DFT results

We ran PBEsol on Nb$_{2}$TiWO$_{8}$ (space group Cm) (+0.75% axial strain in the [001] direction) and found that its density of states within about 0.4 eV of the Fermi energy is 0.324 states/eV per atom, its energy difference ΔE with respect to the unstrained lattice is 0.202 meV atom⁻¹ and its applied uniaxial stress (σ > 0 for tension) is 0.927 GPa.

We ran r²SCAN+rVV10 on iron selenide (space group Cmme) (-1.5% axial strain in the [010] direction) and found that its density of states within about 0.4 eV of the Fermi energy is 0.421 states/eV per atom and its largest single-site spin moment (m$_{max}$) is 2.622 μB.

We ran r2SCAN on TiTa$_{5}$Ru$_{6}$ (space group P2/m) ((010) plane strained biaxially by -3%, remaining dimensions unchanged) and found that its density of states within about 0.4 eV of the Fermi energy is 0.534 states/eV per atom, its energy difference ΔE with respect to the unstrained lattice is 58.44 meV atom⁻¹ and its average in-plane stress (σ$_{xx}$ + σ$_{yy}$)/2 (tensile > 0) is -21.27 GPa.

We ran PBEsol on W6MoN7 (space group P-6m2) (+3% biaxial strain in the (11-20) plane, other dimensions held) and found that its density of states within about 0.4 eV of the Fermi energy is 0.559 states/eV per atom and its average in-plane stress (σ$_{xx}$ + σ$_{yy}$)/2 (tensile > 0) is 24.36 GPa.

When La$_{5}$Sn$_{3}$ (space group P6$_{3}$/mcm) is calculated with PBE, the density of states within about 0.4 eV of the Fermi energy is 1.087 states/eV per atom.

We ran PBE+D3(BJ) on AlB2As3 (space group Amm2) (remark: doubtful) and found that its density of states within about 0.4 eV of the Fermi energy is 0.095 states/eV per atom.

When ordered Mo$_{0.75}$W$_{0.25}$Si$_{2}$ (space group Immm) (biaxial ε$_{∥}$ = +0.5%, (010) plane) is calculated with PBE, the density of states within about 0.4 eV of the Fermi energy is 0.125 states/eV per atom, the energy difference ΔE with respect to the unstrained lattice is 0.903 meV atom⁻¹ and the average in-plane stress (σ$_{xx}$ + σ$_{yy}$)/2 (tensile > 0) is 2.344 GPa.

When KNb$_{4}$O$_{5}$F (space group P4/mmm) (sheared by +5.4% between the [100] and [001] axes) is calculated with r²SCAN+rVV10, the density of states within about 0.4 eV of the Fermi energy is 0.205 states/eV per atom.

We ran PBE on ZrTi$_{6}$N$_{7}$ (space group R$\bar{3}$m) (-0.75% axial strain in the [1$\bar{1}$00] direction) and found that its density of states within about 0.4 eV of the Fermi energy is 0.417 states/eV per atom, its energy difference ΔE with respect to the unstrained lattice is 0.717 meV atom⁻¹ and its applied uniaxial stress (σ > 0 for tension) is -3.036 GPa.

When Ru$_{7}$B$_{3}$ (space group P6$_{3}$mc) is calculated with PBEsol, the density of states within about 0.4 eV of the Fermi energy is 0.859 states/eV per atom.

We ran PBEsol on TaMo$_{2}$N$_{3}$ (space group P6$_{3}$/mmc) and found that its density of states within about 0.4 eV of the Fermi energy is 0.415 states/eV per atom and its configurational energy (P$\bar{6}$m2 ordering taken as zero) is 0.969 meV atom⁻¹.

We ran PBEsol on ordered W$_{0.6}$Mo$_{0.4}$Si$_{2}$ (space group C2/m) and found that its density of states within about 0.4 eV of the Fermi energy is 0.123 states/eV per atom.

When Ge$_{2}$SbInTe$_{5}$ (space group P3m1) (biaxial ε$_{∥}$ = -2.4%, (0001) plane) is calculated with PBEsol, the density of states within about 0.4 eV of the Fermi energy is 0.284 states/eV per atom.

When Bi$_{2}$Te (space group P$\bar{3}$m1) (same cell size and shape as Bi$_{2}$Se) is calculated with PBE+D3(BJ), the density of states within about 0.4 eV of the Fermi energy is 0.423 states/eV per atom.

We ran PBEsol on Mg$_{2}$CdCu$_{3}$O$_{6}$ (space group R32) and found that its density of states within about 0.4 eV of the Fermi energy is 0.448 states/eV per atom.

We ran WC on TaNbW$_{2}$S$_{8}$ (space group P$\bar{6}$m2) and found that its density of states within about 0.4 eV of the Fermi energy is 0.341 states/eV per atom.

We ran r2SCAN on TaZr$_{2}$Si$_{3}$C$_{6}$ (space group P3m1) (remark: doubtful: the average over energy may be far from the value at the Fermi level itself, and can even change the other way) and found that its density of states within about 0.4 eV of the Fermi energy is 0.172 states/eV per atom.

When NbMoN$_{2}$ (space group P3m1) (same cell size and shape as HfMoN$_{2}$) is calculated with SCAN, the density of states within about 0.4 eV of the Fermi energy is 0.403 states/eV per atom.

We ran LDA on W$_{2}$MoO$_{9}$ (space group P4/mmm) and found that its density of states within about 0.4 eV of the Fermi energy is 0.107 states/eV per atom.

We ran PBE+D3(BJ) on Ti2ReMoS8 (space group P3m1) (+6.75% shear strain between [11-20] and [1-100]) (remark: doubtful) and found that its density of states within about 0.4 eV of the Fermi energy is 0.337 states/eV per atom.

We ran PBE on ordered W$_{0.5}$Mo$_{0.5}$O$_{2}$ (space group P$\bar{4}$2$_{1}$m) (same cell size and shape as WHfO$_{4}$) and found that its density of states within about 0.4 eV of the Fermi energy is 0.398 states/eV per atom, its spin polarization near the Fermi level is 1.15 % and its largest single-site spin moment (m$_{max}$) is 0.187 μB.

When FeRu (space group Pm-3m) (+2% biaxial strain in the (001) plane) is calculated with PBEsol, the density of states within about 0.4 eV of the Fermi energy is 0.956 states/eV per atom, the largest single-site spin moment (m$_{max}$) is 2.432 μB, the energy difference ΔE with respect to the unstrained lattice is 0.897 meV atom⁻¹ and the average in-plane stress (σ$_{xx}$ + σ$_{yy}$)/2 (tensile > 0) is 1.817 GPa.

We ran PBE+SOC on InVC$_{2}$ (space group P3m1) (P3m1-type order, 50% pairs of dissimilar atoms) (remark: doubtful: a label or description may not fit the structure that was computed) and found that its density of states within about 0.4 eV of the Fermi energy is 0.249 states/eV per atom.

We ran LDA on PdNiGeSi (space group Pm) (at 3 gigapascals) and found that its density of states within about 0.4 eV of the Fermi energy is 0.284 states/eV per atom.